r²SCAN+rVV10 run on PbAt2 [P63mc] finished: calculated minimum direct band gap = 1.851 eV
DFT-r2SCAN run on RbHS (010) surface [No. 11], slab thickness = 15.1 Å finished: calculated minimum direct band gap = 3.540 eV
HSEsol run on Ge2Si5C (010) surface [No. 8], slab thickness = 3.7 Å finished: calculated minimum direct band gap = 0.879 eV
HSEsol run on Ag3BrI2 [No. 44] finished: calculated minimum direct band gap = 2.282 eV
r²SCAN+D3(BJ) run on ordered MgS0.2Se0.8 (010) surface [No. 71], slab thickness = 8.1 Å finished: calculated minimum direct band gap = 2.803 eV
BEEF-vdW run on Ca2CdSb2 [Cmc21] finished: calculated minimum direct band gap = 0.728 eV
SCAN+rVV10 run on Mg3BN3 (110) surface [No. 123], slab thickness = 6.5 Å finished: calculated minimum direct band gap = 1.461 eV
DFT-HSE06 run on ordered In0.2Ga0.8P (100) surface [No. 119], slab thickness = 3.9 Å finished: calculated minimum direct band gap = 2.522 eV
DFT-HSE06 run on ordered Cs0.2Rb0.8Br (001) surface [No. 139], slab thickness = 17.3 Å finished: calculated minimum direct band gap = 5.294 eV
DFT-PBEsol run on Cs2BeO2 [C2/m], (010) surface, 8.8 Å film finished: calculated minimum direct band gap = 2.139 eV
DFT-HSE06 run on Ba3Si2As4 [C2/c], (001) surface, 12.9 Å film finished: calculated minimum direct band gap = 1.509 eV
HSEsol+SOC run on BaSiF6 [R-3m], (11-20) surface, 14.4 Å film finished: calculated minimum direct band gap = 9.301 eV